First-principles data

A free-standing 2D crystal of TlI (thallium(I) iodide) was studied in LDA, where its IP equals 5.24 eV.
A free-standing 2D crystal of SnGe₅O₃Se₃ was studied in GGA-PBE (remark: doubtful), where its IP equals 5.03 eV.
A free-standing 2D crystal of CdGeI₄ was studied in GGA-PBE, where its IP equals 6.19 eV.
A free-standing 2D crystal of ZrNCl (zirconium nitride chloride) was studied in HSE06@PBE, where its IP equals 7.33 eV.
A free-standing 2D crystal of Zr₂P₂ClBr (biaxially strained in plane by +2%) was studied in GGA-PBEsol (remark: doubtful), where its IP equals 4.42 eV.
Within GGA-PBE, a free-standing 2D crystal of W₃S₄Se₂ (remark: doubtful) is found to have an IP of 5.16 eV.
A free-standing 2D crystal of Sc₂SeTe₂ was studied in GGA-PBE, where its IP equals 5.26 eV.
Within GGA-PBE, a free-standing 2D crystal of TiZr₂S₆ (uniaxially strained in-plane by +1.2%, normal to a shortest lattice vector) is found to have an IP of 6.18 eV.
A free-standing 2D crystal of WMoS₄ was studied in GGA-PBEsol, where its IP equals 5.89 eV.
A free-standing 2D crystal of CuBiCl₄ was studied in GGA-PBEsol, where its IP equals 4.98 eV.
Within HSE06@PBE, a free-standing 2D crystal of SnHfS₄ is found to have an IP of 7.13 eV.
Within GGA-PBEsol, a free-standing 2D crystal of BiSbS₃ (remark: doubtful) is found to have an IP of 6.09 eV.
A sheet of BiSbSeTe2 (-1.5% biaxial strain in its plane) was studied in GGA-PBEsol (remark: doubtful), where its IP equals 5.06 eV.
Within GGA-PBE, a sheet of InB2N3 (+1.5% uniaxial strain in its plane, at right angles to a shortest lattice vector) is found to have an IP of 5.20 eV.
Within SCAN, a free-standing 2D crystal of BiInSe₃ (remark: doubtful) is found to have an IP of 5.91 eV.
A sheet of Sb2SeTe2 was studied in HSE, where its IP equals 5.30 eV.
A free-standing 2D crystal of GaTe (gallium(II) telluride) (biaxially strained in plane by +0.75%) was studied in PBE+D3(BJ), where its IP equals 5.29 eV.
Within HSE06@PBE, a free-standing 2D crystal of Bi₂Sb₄Te₉ (biaxially strained in plane by +2%) is found to have an IP of 5.43 eV.
Within r²SCAN, a free-standing 2D crystal of Sb₂Se₂Te (remark: doubtful) is found to have an IP of 5.13 eV.
A free-standing 2D crystal of ScInSe₂Te (using the ScAsSe₂Te cell parameters) was studied in GGA-PBE (remark: doubtful), where its IP equals 5.38 eV.
Within HSE06@PBE, a free-standing 2D crystal of SnS (tin(II) sulfide) is found to have an IP of 4.96 eV.
A free-standing 2D crystal of SnSe₂ (tin(IV) selenide) was studied in revPBE, where its IP equals 6.02 eV.
A free-standing 2D crystal of Bi₂Te₃ (bismuth(III) telluride) was studied in LAK, where its IP equals 5.63 eV.
Within GGA-PBEsol, a free-standing 2D crystal of CrCl₃ (chromium trichloride) (biaxially strained in plane by -1.5%) is found to have an IP of 6.43 eV.